We ran WC on LiBa3N (space group P63/mmc) and found that its D(E) averaged from about 0.2 eV below to about 0.2 eV above E_F is 0.778 states/eV per atom. When CeHf3Si4 (space group Pm) (uniaxial strain ε = -1% along [100]) is calculated with DFT (PBEsol) (remark: doubtful), the D(E) averaged from about 0.2 eV below to about 0.2 eV above E_F is 0.650 states/eV per atom. When RhAl3 (space group Pm-3m) is calculated with optB88-vdW, the D(E) averaged from about 0.2 eV below to about 0.2 eV above E_F is 0.346 states/eV per atom, the G_H is 38.59 GPa, the Hill Young's modulus E_H is 105.3 GPa, the stiffness matrix element C11 is 196.1 GPa, the stiffness matrix element C12 is 96.35 GPa and the stiffness matrix element C44 is 32.47 GPa. We ran revPBE on a sheet of Ti2Sn2WSe10 and found that its D(E) averaged from about 0.2 eV below to about 0.2 eV above E_F is 0.389 states/eV per atom. When RuIn2 (space group Fddd) is calculated with rev-vdW-DF2, the D(E) averaged from about 0.2 eV below to about 0.2 eV above E_F is 0.134 states/eV per atom. We ran DFT (PBEsol) on Ru3Co4Ni (space group Amm2) (in the Fe3Co4Ni lattice) and found that its D(E) averaged from about 0.2 eV below to about 0.2 eV above E_F is 1.293 states/eV per atom, its spin polarization near E_F is -3.93 % and its maximum spin magnetic moment on a single atom is 1.129 μB. When NaSrTa2O6 (space group Cmmm) ((001) biaxial strain, ε = -1%) is calculated with LAK, the D(E) averaged from about 0.2 eV below to about 0.2 eV above E_F is 0.187 states/eV per atom, the strain energy is 2.582 meV atom⁻¹ and the ⟨σ_∥⟩ (tension positive) is -2.795 GPa. We ran rSCAN on La (space group Im-3m) and found that its D(E) averaged from about 0.2 eV below to about 0.2 eV above E_F is 2.765 states/eV per atom and its average Fermi velocity is 2.957 10⁵ m/s. When ordered Ta0.75Nb0.25C (space group C2/m) ((001) biaxial strain, ε = +3%) is calculated with DFT-LDA, the D(E) averaged from about 0.2 eV below to about 0.2 eV above E_F is 0.340 states/eV per atom, the strain energy is 43.08 meV atom⁻¹ and the ⟨σ_∥⟩ (tension positive) is 20.18 GPa. When PtCo3SiGe3 (space group Pm) is calculated with DFT-LDA, the D(E) averaged from about 0.2 eV below to about 0.2 eV above E_F is 0.403 states/eV per atom. When Ni2NBr (space group P3m1) (at 5 GPa) is calculated with revPBE, the D(E) averaged from about 0.2 eV below to about 0.2 eV above E_F is 1.036 states/eV per atom. We ran DFT-LDA on InBNP (space group P3m1) and found that its D(E) averaged from about 0.2 eV below to about 0.2 eV above E_F is 0.373 states/eV per atom. We ran r2SCAN meta-GGA on AgCd2FeTe4 (space group Cm) ((001) biaxial strain, ε = +3%) and found that its D(E) averaged from about 0.2 eV below to about 0.2 eV above E_F is 0.357 states/eV per atom, its spin polarization near E_F is -7.59 % and its maximum spin magnetic moment on a single atom is 3.558 μB. When SbTaS4 (space group P3m1) is calculated with DFT (PBEsol), the D(E) averaged from about 0.2 eV below to about 0.2 eV above E_F is 0.533 states/eV per atom. When NiAs-type ZrTe (space group P63/mmc) is calculated with DFT (PBE), the D(E) averaged from about 0.2 eV below to about 0.2 eV above E_F is 0.417 states/eV per atom. When CaAl2Si2 (space group P4mm) is calculated with DFT-LDA (remark: doubtful: the k-mesh, or the interpolation on it, may be too coarse), the D(E) averaged from about 0.2 eV below to about 0.2 eV above E_F is 0.148 states/eV per atom.